HSE run on polar orthorhombic (Pca21) HfO2 with Ba on 6.25% of the cation sites and Nb on 12.5% of the cation sites, zero stress, single Hf26Nb4Ba2O64 SQS, single domain, axis 1 ∥ long axis, axis 3 ∥ P (fluorite reference) (remark: not checked against measurements) finished: piezoelectric constant e33 = -1.92 C/m², piezoelectric constant e31 = -3.46 C/m², piezoelectric constant e32 = -2.47 C/m², piezoelectric constant e15 = -0.56 C/m², piezoelectric constant e24 = 0.31 C/m²
r²SCAN+rVV10 run on polar orthorhombic (Pca21) HfO2 with Ho on 6.25% of the cation sites and compensating vacancies on 1.56% of the O sites, stress-free, one quasi-random Hf30Ho2O63 cell, single domain, axis 1 the long one and 3 along the polarization as counted from fluorite (remark: not checked against measurements) finished: piezoelectric constant e33 = -1.35 C/m², piezoelectric constant e31 = -1.35 C/m², piezoelectric constant e32 = -1.40 C/m², piezoelectric constant e15 = -0.19 C/m², piezoelectric constant e24 = 0.61 C/m²
GGA-PBEsol run on polar orthorhombic (Pca21) Hf0.5Zr0.5O2 with Ge on 6.25% of the cation sites and Ce on 6.25% of the cation sites, zero stress, single Hf14Zr14Ge2Ce2O64 SQS, single domain, axis 1 ∥ long axis, axis 3 ∥ P (fluorite reference) (remark: not checked against measurements) finished: piezoelectric constant e33 = -1.80 C/m², piezoelectric constant e31 = -1.86 C/m², piezoelectric constant e32 = -1.75 C/m², piezoelectric constant e15 = -0.31 C/m², piezoelectric constant e24 = 0.98 C/m²
GGA-PBEsol run on polar o-Hf0.5Zr0.5O2 co-doped with cation-site La (6.25%) and anion-site H (3.12%), zero stress, single Hf15Zr15La2O62H2 SQS, single domain, axis 1 ∥ long axis, axis 3 ∥ P (fluorite reference) (remark: not checked against measurements) finished: piezoelectric constant e33 = -1.47 C/m², piezoelectric constant e31 = -1.53 C/m², piezoelectric constant e32 = -1.52 C/m², piezoelectric constant e15 = -0.24 C/m², piezoelectric constant e24 = 0.64 C/m²
r²SCAN+rVV10 run on polar orthorhombic (Pca21) Hf0.5Zr0.5O2 with Zn on 6.25% of the cation sites and W on 6.25% of the cation sites, stress-free, one quasi-random Hf14Zr14Zn2W2O64 cell, single domain, axis 1 the long one and 3 along the polarization as counted from fluorite (remark: not checked against measurements) finished: piezoelectric constant e33 = -1.59 C/m², piezoelectric constant e31 = -2.20 C/m², piezoelectric constant e32 = -1.70 C/m², piezoelectric constant e15 = -0.31 C/m², piezoelectric constant e24 = 0.68 C/m²
r²SCAN+rVV10 run on polar orthorhombic (Pca21) Hf0.5Zr0.5O2 with Zn on 3.12% of the cation sites and W on 3.12% of the cation sites, zero stress, single Hf15Zr15ZnWO64 SQS, single domain, axis 1 ∥ long axis, axis 3 ∥ P (fluorite reference) (remark: not checked against measurements) finished: piezoelectric constant e33 = -1.63 C/m², piezoelectric constant e31 = -2.11 C/m², piezoelectric constant e32 = -1.77 C/m², piezoelectric constant e15 = -0.31 C/m², piezoelectric constant e24 = 0.64 C/m²
r²SCAN+rVV10 run on polar orthorhombic (Pca21) ZrO2 with V on 3.12% of the cation sites and N on 1.56% of the anion sites, stress-free, one quasi-random Zr31VO63N cell, single domain, axis 1 the long one and 3 along the polarization as counted from fluorite (remark: not checked against measurements; functionals disagree widely) finished: piezoelectric constant e33 = -1.74 C/m²
HSE run on polar orthorhombic (Pca21) Hf0.25Zr0.75O2 with Sc on 12.5% of the cation sites and compensating vacancies on 3.12% of the O sites, stress-free, one quasi-random Zr21Hf7Sc4O62 cell, single domain, axis 1 the long one and 3 along the polarization as counted from fluorite (remark: not checked against measurements; the polar phase is strongly distorted; functionals disagree widely) finished: piezoelectric constant e33 = -0.37 C/m²
r²SCAN+rVV10 run on polar orthorhombic (Pca21) Hf0.5Zr0.5O2 with Sc on 12.5% of the cation sites and Mo on 6.25% of the cation sites, zero stress, single Hf13Zr13Sc4Mo2O64 SQS, single domain, axis 1 ∥ long axis, axis 3 ∥ P (fluorite reference) (remark: not checked against measurements) finished: piezoelectric constant e33 = -1.80 C/m², piezoelectric constant e31 = -2.36 C/m², piezoelectric constant e32 = -1.92 C/m², piezoelectric constant e15 = -0.42 C/m², piezoelectric constant e24 = 0.64 C/m²
r²SCAN run on polar orthorhombic (Pca21) HfO2 with La on 12.5% of the cation sites and Mo on 6.25% of the cation sites, zero stress, single Hf26La4Mo2O64 SQS, single domain, axis 1 ∥ long axis, axis 3 ∥ P (fluorite reference) (remark: not checked against measurements) finished: piezoelectric constant e33 = -1.76 C/m², piezoelectric constant e31 = -2.84 C/m², piezoelectric constant e32 = -1.45 C/m², piezoelectric constant e15 = -0.36 C/m², piezoelectric constant e24 = 0.53 C/m²
HSE run on Ca-Sn co-doped wurtzite GaN with 4.17% Ca and 4.17% Sn on the cation sites, fully relaxed, single Ga44Ca2Sn2N48 SQS, single domain (remark: not checked against measurements) finished: piezoelectric constant e33 = 0.85 C/m², piezoelectric constant e31 = -0.43 C/m², piezoelectric constant e15 = -0.31 C/m², piezoelectric constant e31,f of a clamped film = -0.67 C/m²
r²SCAN run on polar orthorhombic (Pca21) Hf0.5Zr0.5O2 with Sc on 9.38% of the cation sites and V on 9.38% of the cation sites, zero stress, single Hf13Zr13Sc3V3O64 SQS, single domain, axis 1 ∥ long axis, axis 3 ∥ P (fluorite reference) (remark: not checked against measurements; functionals disagree widely) finished: piezoelectric constant e33 = -0.80 C/m²
r²SCAN+rVV10 run on wurtzite Zn0.67Mg0.33O containing 16.7 at.% calcium relative to total cations, fully relaxed, single Zn24Mg16Ca8O48 SQS, single domain (remark: not checked against measurements) finished: piezoelectric constant e33 = 1.83 C/m², piezoelectric constant e31 = -0.64 C/m², piezoelectric constant e15 = -0.43 C/m², piezoelectric constant e31,f of a clamped film = -2.06 C/m²
HSE run on wurtzite ZnS containing 16.7 at.% cadmium relative to total cations, fully relaxed, single Zn40Cd8S48 SQS, single domain (remark: not checked against measurements) finished: piezoelectric constant e33 = 0.21 C/m², piezoelectric constant e31 = -0.15 C/m², piezoelectric constant e15 = -0.11 C/m², piezoelectric constant e31,f of a clamped film = -0.22 C/m²
r²SCAN+rVV10 run on polar orthorhombic (Pca21) HfO2 with Pr on 18.8% of the cation sites and compensating vacancies on 4.69% of the O sites, stress-free, one quasi-random Hf26Pr6O61 cell, single domain, axis 1 the long one and 3 along the polarization as counted from fluorite (remark: not checked against measurements; the polar phase is strongly distorted) finished: piezoelectric constant e33 = -0.85 C/m², piezoelectric constant e31 = -0.91 C/m², piezoelectric constant e32 = -0.60 C/m², piezoelectric constant e15 = 0.09 C/m², piezoelectric constant e24 = 0.41 C/m²
GGA-PBEsol run on polar orthorhombic Hf0.5Zr0.5O2 (space group 29) with cation-site Tb at 18.8% and compensating O vacancies on 4.69% of the O sublattice, zero stress, single Hf13Zr13Tb6O61 SQS, single domain, axis 1 ∥ long axis, axis 3 ∥ P (fluorite reference) (remark: not checked against measurements; the polar phase is strongly distorted; a more distorted form of the stress-free polar phase is lower) finished: piezoelectric constant e33 = -0.31 C/m², piezoelectric constant e31 = 0.56 C/m², piezoelectric constant e32 = -0.32 C/m², piezoelectric constant e15 = 0.11 C/m², piezoelectric constant e24 = 0.51 C/m²
r²SCAN run on Be-Ge co-doped wurtzite GaN with 4.17% Be and 4.17% Ge on the cation sites, fully relaxed, single Ga44Be2Ge2N48 SQS, single domain (remark: not checked against measurements) finished: piezoelectric constant e33 = 0.68 C/m², piezoelectric constant e31 = -0.38 C/m², piezoelectric constant e15 = -0.26 C/m², piezoelectric constant e31,f of a clamped film = -0.54 C/m²